First-principles data

| Compound | Space group | Case | Theory | Unit cell dimension a [Å] | Unit cell dimension c [Å] | Average of the 6 shortest interatomic distances from the doping site [Å] | per-atom volume change ΔV/V$_{0}$ [%] |
|---|---|---|---|---|---|---|---|
| N7 Sc5 Y2 | R$\bar{3}$m | point defect O$_\text{N}$ (site 1 of 4), x_O = 4.76% | DFT (r2SCAN) | 3.267 | 56.02 | 2.374 | -0.299 |